rhombohedral Ba2RhGe (R3m)
functional: r2SCAN+rVV10
calculated layer band gap: 0.00 eV

monoclinic TaWTeSe3 (Pm)
functional: HSE
calculated layer band gap: 0.62 eV

monoclinic YCl3 (C2/m)
functional: r2SCAN+rVV10
calculated layer band gap: 5.55 eV

monoclinic NaMn3Cl8 (C2/m)
functional: HSE
calculated layer band gap: 1.12 eV

monoclinic MnZrS4 (P2/m)
functional: HSE
calculated layer band gap: 0.84 eV

Pb3(BO3)2 (C2/m)
functional: r2SCAN+rVV10
calculated layer band gap: 3.42 eV
calculated layer least direct gap: 3.44 eV
calculated layer band gap with spin-orbit coupling: 3.23 eV

monoclinic TlPuBr4 (C2/m)
functional: HSE
calculated layer band gap: 2.86 eV

AuBO3 (P21/c)
functional: HSE
calculated layer band gap: 2.78 eV

rhombohedral PaHS2 (R3m)
functional: HSE
calculated layer band gap: 2.61 eV

tetragonal CmOI (P4/nmm)
functional: HSE
calculated layer band gap: 4.62 eV

triclinic C26H26Cu2N8O8 (P-1)
functional: HSE
calculated layer band gap: 3.96 eV

CaSn2O3 (Pnma)
functional: HSE
calculated layer band gap: 2.90 eV

C8H6CuN3 (P21/c)
functional: HSE
calculated layer band gap: 2.64 eV

monoclinic TiNb2S6 (C2/m)
functional: r2SCAN+rVV10
calculated layer band gap: 0.00 eV

trigonal PtP2O6F2 (P-3)
functional: HSE
calculated layer band gap: 4.48 eV

monoclinic SrPb2O2Cl2 (C2/m)
functional: HSE
calculated layer band gap: 4.10 eV

rhombohedral BaPb2(CO3)2F2 (R-3m)
functional: HSE
calculated layer band gap: 5.13 eV

SrCaNiSi (R3m)
functional: r2SCAN+rVV10
calculated layer band gap: 0.00 eV